DFT results

Hf3Zr2S3Se7 (P3m1) (+1.5% biaxial strain in the (0001) plane, other dimensions held) was studied in r2SCAN+D3(BJ), where its avg. NN distance r_NN equals 2.647 Å, its shortest bond length from Hf to its first coordination sphere equals 2.563 Å and its longest Hf bond length in the first coordination shell equals 2.689 Å. RuO4 (C2/c) (uniaxial strain ∥ [001]: +1.6%, transverse dimensions constant) was studied in r2SCAN+D3(BJ), where its avg. NN distance r_NN equals 1.689 Å, its shortest bond length from O to its first coordination sphere equals 1.688 Å and its longest O bond length in the first coordination shell equals 1.689 Å. Within DFT-PBEsol, BaSrZr2O6 (P4/mmm) (+2% equibiaxial strain in (001), other strain components zero) is found to have an avg. NN distance r_NN of 2.270 Å, a shortest bond length from Sr to its first coordination sphere of 2.936 Å and a longest Sr bond length in the first coordination shell of 3.002 Å. Within PBE+D3(BJ), tetradymite-type Sb2SeTe2 (R-3m) (+3% biaxial strain in the (0001) plane, other dimensions held) is found to have an avg. NN distance r_NN of 3.024 Å, a shortest bond length from Sb to its first coordination sphere of 3.021 Å and a longest Sb bond length in the first coordination shell of 3.037 Å.